Computed values

transition-state theory on optB88-vdW//r²SCAN+rVV10 predicts that the reaction RuEt(CO)2* + H2 → RuH(CO)2* + C2H6 on amorphous HfO2 with 6.7 OH per nm², carrying the product of O-H* + RuCpEt(CO)2 → O-RuEt(CO)2* + CpH (1.19 nm² cell, gas at 10 Pa) (remark: not checked against measurements; one patch of a glass that a learned potential made; the precursor's own reaction is doubtful) has a log10 of the net rate per site in s⁻¹ at 150 °C, ignoring competing reactions of -4.5, a log10 of the net rate per site in s⁻¹ at 250 °C, ignoring competing reactions of -3.1, a log10 of the net rate per site in s⁻¹ at 350 °C, ignoring competing reactions of -2.1 and a log10 of the net rate per site in s⁻¹ at 450 °C, ignoring competing reactions of -1.4.